KLaTi₂O₆(100) surface [No. 121], 8.2 Å film by MACE-MPA-0+D3(BJ) (machine-learned potential) -> surface energy per unit area 1.23 J/m2
L12 ScAl₃(111) surface, 11.8 Å film by DFT-PBE (remark: doubtful: it includes the strain energy of another functional's geometry) -> surface energy per unit area 1.26 J/m2
rock-salt PbSe(001) surface [No. 225], 18.6 Å film by WC (remark: doubtful: it includes the strain energy of another functional's geometry) -> surface energy per unit area 0.23 J/m2
wurtzite-derived MgGeN₂(010) surface, 16.6 Å film by PET-OMat-S (machine-learned potential) -> surface energy per unit area 1.65 J/m2
L12 PdCu₃(111) surface [No. 221], 6.3 Å film by DFT-PBE (remark: doubtful: it includes the strain energy of another functional's geometry) -> surface energy per unit area 1.25 J/m2
PtNiGe2 [Pmn21], (100) surface, 3.7 Å film by optB88-vdW (remark: doubtful: it includes the strain energy of another functional's geometry) -> surface energy per unit area 0.97 J/m2
HfZrCN [R3m], (11-20) surface, 6.5 Å film by DFT-PBE (remark: doubtful: it includes the strain energy of another functional's geometry) -> surface energy per unit area 3.13 J/m2
MgZn3O4 [Amm2], (010) surface, 11.7 Å film by PBE+D3 (remark: doubtful: it includes the strain energy of another functional's geometry) -> surface energy per unit area 2.90 J/m2
Mn₂BiAs(112̄0) surface [No. 187], 5.7 Å film by DFT-PBEsol -> surface energy per unit area 1.10 J/m2
Li₂Sr₂CTe(100) surface [No. 31], 6.2 Å film by DFT (LDA) (remark: doubtful: it includes the strain energy of another functional's geometry) -> surface energy per unit area 0.39 J/m2
zinc-blende ZnS(110) surface [No. 216], 9.6 Å film by DFT-PBE -> surface energy per unit area 0.42 J/m2
MnP-type NiSi [Pnma], (100) surface, 5.1 Å film by MACE-MPA-0 (machine-learned potential) -> surface energy per unit area 1.99 J/m2
TiCoBi(110) surface [No. 216], 4.2 Å film by DFT-PBEsol -> surface energy per unit area 1.45 J/m2
tetragonal PdF₂(001) surface, 5.2 Å film by SevenNet-l3i5 (machine-learned potential) -> surface energy per unit area 0.52 J/m2
TiMoPt₂Ni₂(010) surface [No. 8], 5.5 Å film by DFT (LDA) (remark: doubtful: it includes the strain energy of another functional's geometry) -> surface energy per unit area 2.88 J/m2
Ti₄VCN₄(001) surface [No. 71], 7.4 Å film by DFT-PBEsol -> surface energy per unit area 3.11 J/m2
MgZnSSe(112̄0) surface [No. 156], 10.0 Å film by DFT-PBEsol -> surface energy per unit area 0.45 J/m2
dhcp K(101̄0) surface, 8.2 Å film by PET-OMAD-S (machine-learned potential) -> surface energy per unit area 0.07 J/m2 [measured: K (Im-3m): mean surface energy 0.12 J/m²]
ZrN(101̄0) surface [No. 194], 11.0 Å film by DFT (r2SCAN) (remark: doubtful: it includes the strain energy of another functional's geometry) -> surface energy per unit area 1.68 J/m2
Ga₃AlN₄(112̄0) surface [No. 156], 6.3 Å film by rev-vdW-DF2 (remark: doubtful: it includes the strain energy of another functional's geometry) -> surface energy per unit area 2.07 J/m2
Pd(001) surface, 9.7 Å film by MEAM (force field) -> surface energy per unit area 1.73 J/m2 [measured: Pd (fcc, Fm-3m): mean surface energy 2.1 J/m²]
orthorhombic PtSi(010) surface [No. 62], 5.4 Å film by r²SCAN+rVV10 (remark: doubtful: it includes the strain energy of another functional's geometry) -> surface energy per unit area 1.82 J/m2
CoNiSi₄(112̄0) surface [No. 166], 7.5 Å film by DFT (LDA) -> surface energy per unit area 1.85 J/m2
PdAu2 [I4/mmm], (001) surface, 5.9 Å film by EAM (force field) -> surface energy per unit area 1.10 J/m2
Y₄InN₅(010) surface [No. 71], 9.7 Å film by DFT-PBE (remark: doubtful: it includes the strain energy of another functional's geometry) -> surface energy per unit area 0.87 J/m2
AgAl₃(001) surface [No. 12], 9.9 Å film by vdW-DF-cx (remark: doubtful: it includes the strain energy of another functional's geometry) -> surface energy per unit area 1.11 J/m2
LiBi(110) surface [No. 123], 9.4 Å film by r²SCAN+D3(BJ) (remark: doubtful: it includes the strain energy of another functional's geometry) -> surface energy per unit area 0.58 J/m2
LiRuGa₂(110) surface [No. 225], 6.4 Å film by DFT-PBE -> surface energy per unit area 1.03 J/m2
B2 CoFe [Pm-3m], (110) surface, 6.0 Å film by PET-OMat-S (machine-learned potential) -> surface energy per unit area 2.34 J/m2
wurtzite InAs [P63mc], (10-10) surface, 7.4 Å film by DFT-PBEsol -> surface energy per unit area 0.46 J/m2 [measured: InAs (F-43m): surface energy 0.43 J/m² (single crystal, (110) face, indentation)]
CaAgP(101̄0) surface [No. 189], 6.1 Å film by DFT-PBE -> surface energy per unit area 0.98 J/m2
beta-AuSe(010) surface, 3.8 Å film by DFT-PBEsol -> surface energy per unit area 0.63 J/m2